Simulation summary

gold indium antimonide (Au4In2Sb) (R-3m), (10-11) slab, 12.5 Å thick film | r2SCAN | surface energy 0.51 J/m2
Pd-Ni-In compound PdNiIn2 (Fm-3m), (110) slab, 6.8 Å thick film | HSE06 (remark: doubtful: it includes the strain energy of another functional's geometry) | surface energy 0.97 J/m2
Ta4CN3 (P-6m2), (11-20) surface, 5.9 Å film | vdW-DF2 (remark: doubtful: it includes the strain energy of another functional's geometry) | surface energy 2.60 J/m2
Y2RuNi (Fm-3m), (110) surface, 4.7 Å film | SevenNet-0 (machine-learned potential) | surface energy 0.86 J/m2
Ta5Au (Cmmm), (100) surface, 3.4 Å film | r2SCAN | surface energy 2.67 J/m2
KAuTe2 (P4/mbm), (100) surface, 12.1 Å film | PBEsol | surface energy 0.15 J/m2
(110) Ga2GeTe surface (I-42d), 16.8 Å thick film | HSE06 | surface energy 0.57 J/m2
Ba3MgGe2 (Ibam), (010) surface, 15.3 Å film | LDA (remark: doubtful: it includes the strain energy of another functional's geometry) | surface energy 0.47 J/m2
Sr-Ca-Ag compound SrCaAg (I4mm), (100) slab, 9.5 Å thick film | LDA | surface energy 0.95 J/m2
cadmium oxide (CdO) (I4/m), (100) slab, 9.0 Å thick film | PBEsol+D3(BJ) | surface energy 0.54 J/m2; vs measured: CdO (Fm-3m): mean surface energy = 0.5 J/m² (rough surface enthalpy from heat of dissolution of powder, heat of solution calorimetry)
La-Pd-Ga compound LaPd2Ga (P63/mmc), (10-10) slab, 11.4 Å thick film | PET-MAD-S 1.6 (machine-learned potential) | surface energy 1.54 J/m2
(11-20) Y2CN2O2 surface (P-3m1), 7.4 Å thick film | r2SCAN | surface energy 1.09 J/m2